Calculated properties

Task: estimate the ωB97M-V//PBE0-D3(BJ) result for the gas-phase reaction SnH3(OMe) → SnH3 + OMe (remark: not checked against measurements).
Answer: bond dissociation enthalpy at 298 K 314.4 kJ mol⁻¹, ΔG (298 K, 1 bar) 269 kJ mol⁻¹, ΔG (500 K, 1 bar) 238 kJ mol⁻¹ and ΔG (700 K, 1 bar) 207 kJ mol⁻¹

Task: estimate the ωB97M(2)//PBE0-D3(BJ) result for the gas-phase reaction CuCl(py) → CuCl + pyridine (py: pyridine) (remark: this method missed its lab check).
Answer: bond dissociation enthalpy at 298 K 208.0 kJ mol⁻¹

Q: What does PBE0-D3(BJ) give for the gas-phase reaction Se(NMe2)2 → Se(NMe2) + NMe2 (remark: not checked against measurements)?
A: The bond dissociation enthalpy at 298 K is 170.1 kJ mol⁻¹ and the molar reaction entropy Δ_rS_m at 298 K and 1 bar is 205 J/(mol K).

Task: estimate the CCSD(T)//PBE0-D3(BJ) result for the gas-phase reaction TaF4(NMe2) → TaF3(NMe2) + F.
Answer: bond dissociation enthalpy at 298 K 596.2 kJ mol⁻¹

Task: estimate the ωB97M(2)//PBE0-D3(BJ) result for the gas-phase reaction Cu(nacnac)(OH2) → Cu(nacnac) + H2O (nacnac: N,N'-dimethyl-2,4-pentanediiminato) (remark: this method missed its lab check).
Answer: bond dissociation enthalpy at 298 K 27.5 kJ mol⁻¹

Q: What does CCSD(T)//PBE0-D3(BJ) give for the gas-phase reaction MoO2(NH2)2 → MoO2(NH2) + NH2 (remark: not checked against measurements)?
A: The bond dissociation enthalpy at 298 K is 365.2 kJ mol⁻¹.

Q: What does r²SCAN-D4//PBE0-D3(BJ) give for the gas-phase reaction ZrCl3(NH2) → ZrCl2(NH2) + Cl (remark: not checked against measurements)?
A: The bond dissociation enthalpy at 298 K is 484.3 kJ mol⁻¹.

Q: What does r²SCAN-D4//PBE0-D3(BJ) give for the gas-phase reaction B(NiPr2)3 → B(NiPr2)2 + NiPr2 (remark: not checked against measurements)?
A: The bond dissociation enthalpy at 298 K is 349.9 kJ mol⁻¹.

Task: estimate the r²SCAN-D4//PBE0-D3(BJ) result for the gas-phase reaction Ge(allyl)Me3 → GeMe3 + allyl (remark: not checked against measurements).
Answer: bond dissociation enthalpy at 298 K 240.9 kJ mol⁻¹

Q: What does ωB97M(2)//PBE0-D3(BJ) give for the gas-phase reaction SbCl2(OtBu) → SbCl2 + OtBu (remark: not checked against measurements)?
A: The bond dissociation enthalpy at 298 K is 313.4 kJ mol⁻¹.

Task: estimate the ωB97M-V//PBE0-D3(BJ) result for the gas-phase reaction InMe2(CF3) → InMe2 + CF3 (remark: not checked against measurements).
Answer: bond dissociation enthalpy at 298 K 281.0 kJ mol⁻¹, ΔG (298 K, 1 bar) 235 kJ mol⁻¹, ΔG (500 K, 1 bar) 202 kJ mol⁻¹ and ΔG (700 K, 1 bar) 170 kJ mol⁻¹

Q: What does CCSD(T)//PBE0-D3(BJ) give for the gas-phase reaction Ir(EtCp)(cod) → Ir(cod) + EtCp (cod: 1,5-cyclooctadiene) (remark: not checked against measurements)?
A: The bond dissociation enthalpy at 298 K is 486.1 kJ mol⁻¹.

Q: What does r²SCAN-D4//PBE0-D3(BJ) give for the gas-phase reaction ZnH(NEt2) → Zn(NEt2) + H?
A: The bond dissociation enthalpy at 298 K is 336.2 kJ mol⁻¹.

Task: estimate the r²SCAN-D4//PBE0-D3(BJ) result for the gas-phase reaction SiCl3(OSiH3) → SiCl2(OSiH3) + Cl.
Answer: bond dissociation enthalpy at 298 K 455.8 kJ mol⁻¹

Task: estimate the PBE0-D3(BJ) result for the gas-phase reaction V(NEt2)4 → V(NEt2)3 + NEt2 (remark: not checked against measurements).
Answer: bond dissociation enthalpy at 298 K 270.1 kJ mol⁻¹ and molar reaction entropy Δ_rS_m at 298 K and 1 bar 213 J/(mol K)

Q: What does ωB97M-V//PBE0-D3(BJ) give for the gas-phase reaction In(NiPr2)3 → In(NiPr2)2 + NiPr2 (remark: not checked against measurements)?
A: The bond dissociation enthalpy at 298 K is 231.5 kJ mol⁻¹, the ΔG (298 K, 1 bar) is 167 kJ mol⁻¹, the ΔG (500 K, 1 bar) is 122 kJ mol⁻¹ and the ΔG (700 K, 1 bar) is 77 kJ mol⁻¹.